Relaxed structures from a DFT study of Ge on Al's site in a stack of amorphous Al2O3 between Mo(110) electrodes with 6.2 more O per nm²

They can include metastable forms and reference structures, such as a clean host or a free molecule. Learned potentials proposed many of the starting structures, and made any amorphous part.

A periodic cell (Al65GeMo80O113), relaxed in r2SCAN:
259
Lattice="10.3305 0 0 -0.961 10.8722 0 -0.2995 -0.2662 28.168" pbc="T T T"
Mo 1.668 2.42 -0.001
Mo 9.431 2.931 0.012
Mo 6.571 3.805 0.027
Mo 8.847 5.797 0.008
Mo 3.476 9.893 0.049
Mo 6.943 1.089 0.112
Mo 4.312 1.658 0.105
Mo 1.119 5.253 0.093
Mo 0.893 10.583 0.096
Mo 3.621 7.216 0.185
Mo -0.394 9.535 2.125
Mo 7.335 10.138 2.12
Mo 3.005 0.687 2.202
Mo 0.356 1.369 2.246
Mo 8.013 1.99 2.206
Mo 2.744 3.412 2.156
Mo 0.074 4.057 2.233
Mo 7.76 4.757 2.178
Mo 5.13 5.42 2.245
Mo 2.503 6.117 2.215
Mo -0.154 6.852 2.216
Mo 7.522 7.49 2.158
Mo 4.908 8.143 2.187
Mo 4.686 10.804 2.249
Mo 5.375 2.695 2.252
Mo 2.221 8.848 2.274
Mo 9.477 0.344 4.416
Mo 6.865 0.995 4.444
Mo 1.558 2.374 4.435
Mo 9.232 3.077 4.443
Mo 3.955 4.429 4.448
Mo 1.301 5.106 4.438
Mo 8.988 5.794 4.447
Mo 6.365 6.458 4.398
Mo 1.071 7.82 4.407
Mo 8.736 8.513 4.417
Mo 3.486 9.851 4.446
Mo 0.824 10.521 4.449
Mo 4.193 1.697 4.456
Mo 6.614 3.712 4.452
Mo 3.712 7.149 4.461
Mo 6.121 9.176 4.453
Mo 0.355 1.345 6.647
Mo 7.772 4.758 6.636
Mo 5.149 5.4 6.638
Mo -0.342 9.524 6.596
Mo 3.023 0.652 6.715
Mo 8.057 2.013 6.7
Mo 5.428 2.678 6.657
Mo 2.737 3.393 6.658
Mo 0.104 4.079 6.658
Mo 2.523 6.113 6.682
Mo -0.141 6.769 6.66
Mo 7.576 7.489 6.654
Mo 4.973 8.122 6.693
Mo 2.299 8.826 6.707
Mo 7.356 10.189 6.729
Mo 5.704 -0.04 6.763
Mo 9.185 3.107 8.724
Mo 4.179 1.646 8.837
Mo 4.058 4.214 8.822
Mo 9.034 5.803 8.808
Mo 6.348 6.234 8.799
Mo 1.19 7.959 8.848
Mo 8.939 8.503 8.803
Mo 9.536 0.179 8.899
Mo 1.509 2.381 8.871
Mo 1.353 5.155 8.896
Mo 3.824 7.07 8.945
Mo 0.813 10.553 8.899
Mo 6.755 0.984 8.973
Mo 6.709 3.59 8.952
Mo 6.191 8.94 9.018
Mo 3.664 9.649 8.974
O 2.163 6.661 10.068
O 7.538 7.508 10.113
O 5.019 0.399 10.243
O 2.55 1.158 10.188
O 2.363 3.862 10.209
O 4.691 5.709 10.209
O -0.062 2.272 10.298
O 2.035 9.486 10.26
O 6.938 10.578 10.29
O -0.062 5.392 10.398
O 4.693 8.536 10.561
O 6.604 4.359 10.976
Al 3.577 0.247 11.452
Ge 0.236 6.876 11.522
O 7.047 1.677 11.794
Al 2.729 3.236 11.789
Al 5.279 5.214 11.831
Al 7.575 7.369 11.868
Al 7.972 0.272 11.995
Al -0.131 2.375 12.044
O 3.884 1.957 12.163
Al 7.294 3.288 12.157
O 8.905 6.384 12.343
O 5.917 6.851 12.344
O 9.697 0.707 12.399
Al 4.599 8.177 12.386
O 8.139 9.005 12.375
O 1.057 10.331 12.41
O 8.99 3.553 12.551
O 3.643 4.622 12.574
O 3.553 9.935 12.626
Al -0.647 10.106 12.638
O 3.056 7.328 12.707
O 0.857 5.646 12.831
Al 2.005 8.84 12.792
O 1.378 2.84 12.887
O 5.976 3.881 13.341
Al 9.543 5.019 13.448
Al 2.505 5.788 13.414
Al 4.657 2.588 13.611
O 6.455 10.493 13.585
Al 7.671 9.335 14.112
Al 4.657 10.459 14.096
O 4.948 8.596 14.177
O 5.583 1.355 14.353
O -0.926 9.718 14.391
O 8.074 5.349 14.465
O 1.62 8.596 14.491
O 3.356 2.499 14.848
Al 1.72 3.252 14.763
O 0.048 4.138 14.846
Al 6.685 4.328 14.958
O 2.251 5.096 15.04
O 7.33 7.932 15.039
O 7.936 3.047 15.441
O -0.275 6.954 15.433
Al 0.077 8.724 15.502
Al 8.316 6.591 15.629
O 3.568 10.491 15.565
O 5.823 5.86 15.681
Al 5.545 7.714 15.665
Al 2.753 9.002 15.824
Al 4.627 1.504 15.976
O 5.51 3.385 16.139
Al 0.752 5.584 16.107
O 0.925 2.336 16.211
Al 9.556 3.186 16.262
O 3.827 7.715 16.348
O 1.304 9.286 16.775
Al 7.064 2.63 16.935
O 6.291 9.118 17.004
O 9.159 9.122 17.022
O 6.118 1.118 17.088
O -0.492 4.728 17.175
Al 5.526 4.962 17.262
O 8.034 6.669 17.348
O 1.657 6.414 17.435
O 3.438 1.396 17.474
O 8.728 2.132 17.597
Al 1.701 1.728 17.661
Al 7.729 8.362 17.716
O 7.083 4.241 17.816
Al 3.512 6.704 17.777
O 3.811 4.832 17.923
Al 5.655 10.504 17.908
Al 0.173 9.579 18.025
O 5.375 6.655 18.124
Al 8.632 5.25 18.51
O 1.117 0.339 18.609
O 4.149 9.915 18.588
Al 4.131 0.499 18.843
O 1.635 2.991 18.93
Al 1.078 6.827 19.075
O 7.53 0.325 19.295
Al 8.449 1.945 19.332
Al 2.923 4.168 19.259
O 2.909 7.584 19.271
O 0.29 8.561 19.432
O -0.576 6.38 19.502
O 7.527 8.212 19.508
Al 6.226 6.864 19.642
O 9.22 3.787 19.717
O 7.409 5.649 19.92
O 2.137 10.351 19.884
O 5.073 1.348 19.987
O 1.996 5.486 20.038
Al 0.405 3.058 20.2
Al 3.35 9.099 20.151
O 9.948 1.425 20.326
O 7.123 2.729 20.293
Al 9.141 7.892 20.394
Al 1.467 -0.135 20.454
O 3.763 3.513 20.657
Al 6.45 0.389 20.794
O 4.879 6.632 20.757
Al 7.699 4.29 20.949
Al 3.111 6.547 20.976
Al 5.412 2.792 21.058
O 4.732 9.635 21.148
O -0.875 9.805 21.273
O 2.573 8.102 21.675
Al 9.476 0.473 21.837
O 1.967 0.804 21.819
O 1.072 3.535 21.801
O 6.07 4.372 21.874
O 6.897 10.558 21.923
O 6.011 1.51 22.216
Al 2.859 3.79 22.222
O 9.058 7.527 22.183
O 8.84 4.699 22.284
O 3.407 5.481 22.417
Al 5.283 5.905 22.423
Al 5.856 9.175 22.444
O 8.894 2.097 22.454
O 6.259 7.47 22.654
Al -0.393 3.454 22.834
Al -1.004 9.14 23.132
Al 2.989 0.872 23.198
Al 7.357 1.906 23.231
O 3.66 2.564 23.203
Al 8.909 6.13 23.281
Al 2.201 8.536 23.34
O -0.142 0.111 23.476
O 2.833 10.168 23.652
O 0.503 8.558 23.866
O 5.333 9.196 24.15
O 7.108 3.286 24.299
O 0.026 5.768 24.268
O 5.139 5.889 24.311
O 7.914 8.973 24.322
O 0.131 3.007 24.41
O 7.596 6.127 24.431
Al 6.588 7.675 24.542
O 7.368 0.817 24.612
O 2.511 7.291 24.588
Al 0.476 1.246 24.735
O 2.204 1.298 24.748
O 2.564 4.302 24.842
Al 4.138 10.267 24.934
Al 6.451 4.786 25.042
Al 3.484 5.847 25.039
Al 3.545 2.652 25.148
Al 0.695 7.244 25.192
Al 7.534 10.489 25.242
O 4.843 1.132 25.272
Al 0.827 4.437 25.343
Al 6.3 2.139 25.491
O 5.122 3.564 25.699
O 9.912 0.413 25.985
O 1.212 5.953 26.429
O 6.594 7.721 26.437
O -0.354 8.06 26.446
O 4.158 9.451 26.484
O 4.076 5.871 26.747
O 0.383 3.465 26.846
O 7.048 4.966 26.793
O 7.324 2.292 26.933
O 3.005 2.621 26.946
O 6.79 10.389 26.911
Mo 8.403 7.899 27.867
Mo 5.901 6.339 27.953
Mo 5.697 8.906 27.97
Mo 9.415 0.238 28.07
Mo 3.862 4.213 28.136
Mo 0.718 7.511 28.148
